Computed values

amorphous InGaZnO4 quenched at 270 K/ps, In atom (with a share of the trapped electrons; neighbours O at 2.09, 2.10 and 2.15 Å; nearest metal In at 2.68 Å; 1.49 Å from the defect) at an O vacancy (charge 0; the missing O was bonded to 3 In and 1 Ga; nearest metals In at 1.5 Å, In at 2.1 Å, In at 2.4 Å, Ga at 2.8 Å and In at 3.7 Å) by LAK on r2SCAN geometries (remark: such values missed their lab check, which had only other elements; a learned potential made the glass) -> quadrupole coupling C_Q of ¹¹⁵In 250 MHz, field-gradient asymmetry η 0.23